Q: What does r2SCAN+rVV10 give for Bi$_4$Cu$_3$La$_3$ [No. 220] (T/K = 300)?
A: The cubic forces at classical thermal displacements percent of harmonic is 17, the four phonon percent of heat carrying phonons scattering is 5 and the tunnelling percent of conductivity is 9.

Task: estimate the DFT (r2SCAN) result for Mn$_2$Ca$_2$O$_2$SeS [No. 8] (T/K = 300).
Answer: cubic forces at classical thermal displacements percent of harmonic 23, four phonon percent of heat carrying phonons scattering 10 and tunnelling percent of conductivity 3